Simulation summary

formula, space group, method, remark, result
LuBi2O4Br, #123, DFT-r2SCAN, -, Bi quadrupolar coupling magnitude 254 MHz; highest NQR transition frequency for Bi 42.3 MHz; zz component of the O electric-field-gradient tensor in its principal axis system 5.87 ×10²¹ V/m²; asymmetry parameter of the electric field gradient at O 0.93; O quadrupolar coupling magnitude 3.63 MHz; highest NQR transition frequency for O 0.973 MHz
Ta6W3Mo, P21/m, DFT-r2SCAN, -, (ρλ)_max (worst transport axis) 9.81 ×10⁻¹⁶ Ω m²
thulium trinitrate (Tm(NO3)3), #14, r2SCAN+rVV10 shifted to the HSE06 gap, 4f levels left out, direct absorption onset at α = 1 μm⁻¹ 5.52 eV; calculated onset energy in excess of the band gap Eg 0.16 eV; direct absorption onset at α = 10 μm⁻¹ 6.14 eV; α_direct at λ = 589 nm 0.00 per μm; theoretical maximum power conversion efficiency of a 0.5 μm thick solar cell from direct absorption 0.0 %
Rh2Pt9Ag, #123, DFT-r2SCAN, -, average atomic basin volume of rhodium from Bader analysis 13.4 Å³; average atomic basin volume of platinum from Bader analysis 15.8 Å³; average atomic basin volume of silver from Bader analysis 13.3 Å³
BaPd2Al3, #63, DFT-r2SCAN, -, formation enthalpy -0.74 eV/atom
BaY2CoO5, Pnma, r2SCAN+U, -, Weiss temperature -3.8 K
HfAl2, #141, DFT-r2SCAN, -, interband ε2 at 0.5 eV 58; interband ε2 at 0.75 eV 44; interband ε2 at 1 eV 35; interband ε2 at 1.25 eV 32; interband ε2 at 1.5 eV 30; interband ε2 at 2 eV 24
cubic PbTiO3, Pm-3m, GW (G0W0 from r2SCAN), -, "calculated smallest direct band-gap energy Eg,dir 2.97 eV; quasiparticle weight at the valence band maximum 0.76; quasiparticle weight at the conduction band minimum 0.74; calculated band gap including spin-orbit coupling 2.92 eV; calculated direct gap Eg,dir with spin-orbit coupling included 2.94 eV"
CsBe2MnCl8, P-1, DFT-HSE06, -, calculated VBM–CBM gap 1.14 eV
CoPtSbO6, P-31c, r2SCAN+U, -, Bader partial charge averaged over Co sites 1.56 e; Bader partial charge averaged over Pt sites 1.75 e; Bader partial charge averaged over Sb sites 3.01 e; Bader partial charge averaged over O sites -1.05 e
Tl3Mn2Br3Cl4, #71, r2SCAN+U+rVV10, -, DOS effective mass md* of the conduction band 1.2 m0; conduction-band effective DOS at 300 K 3.2e+19 cm^-3; energy separation to the next conduction band of the same spin 0.21 eV; effective mass of a hole (m*h) 2.4 m0; density-of-states mass md* for holes 4.0 m0; 300 K effective density of valence-band states NV 2e+20 cm^-3
MgCd5Cl12, C2/m, r2SCAN+rVV10 shifted to the HSE06 gap, -, "RI (λ = 589 nm, ⊥ ab plane) 1.83; refractive index along the a axis at 589 nm 1.87; refractive index for 589 nm light polarised parallel to the b-axis 1.87"
MnFeTi(PO4)3, #161, r2SCAN+U shifted to the HSE06 gap, -, direct absorption onset at α = 1 μm⁻¹ 3.77 eV; calculated onset energy in excess of the band gap Eg 0.10 eV; direct absorption onset at α = 10 μm⁻¹ 4.28 eV; α_direct at λ = 589 nm 0.00 per μm; theoretical maximum power conversion efficiency of a 0.5 μm thick solar cell from direct absorption 0.4 %
CuAu4Zn3, #139, DFT-r2SCAN, -, stiffness coefficient c11 200 GPa; stiffness coefficient c12 79.5 GPa; stiffness coefficient c13 137 GPa; stiffness coefficient c33 158 GPa; stiffness coefficient c44 53.6 GPa; stiffness coefficient c66 0.9 GPa
Sc2Os5B4, Pbam, DFT-r2SCAN, -, (ρλ)_max (worst transport axis) 95.1 ×10⁻¹⁶ Ω m²
MgCrTi(PO4)3, R3c, r2SCAN+U, -, number of 2p electrons per oxygen atom in filled states 5.1; VBM-referenced center of mass of the occupied O 2p partial DOS -3.83 eV